Simulation summary

Crystal & Space group & Functional & Computed band gap [eV] \\
\hline
NaCuPaSe3 & Cmcm & DFT (r2SCAN) & 0.7 \\
CaMgSe2 & Cmcm & hybrid DFT (HSE06) & 3.2 \\
Sc2Mn3Si4 & P21/c & DFT (r2SCAN) & 0.0 \\
potassium lithium scandium sulfide (KLi$_2$Sc$_3$S$_6$) & C2/m & hybrid DFT (HSE06) & 2.7 \\
lithium barium chloride (LiBaCl$_3$) & Pm$\bar{3}$m & DFT (r2SCAN) & 4.8 \\
potassium technetium chloride (K$_2$TcCl$_6$) & Fm$\bar{3}$m & hybrid DFT (HSE06) & 3.0 \\
BaMn(PO$_4$)$_2$ & C2/m & hybrid DFT (HSE06) & 3.4 \\
BaSrOSe & Pca21 & hybrid DFT (HSE06) & 3.2 \\
intermetallic Hf$_2$ZnAl$_5$ & Pbam & DFT (r2SCAN) & 0.0 \\
calcium zinc silicide (CaZn$_{11}$Si) & C2/m & DFT (r2SCAN) & 0.0 \\
La3PdAu3 & Imm2 & DFT (r2SCAN) & 0.0 \\
strontium lanthanum manganese oxide (SrLaMnO$_4$) & I4mm & hybrid DFT (HSE06) & 0.0 \\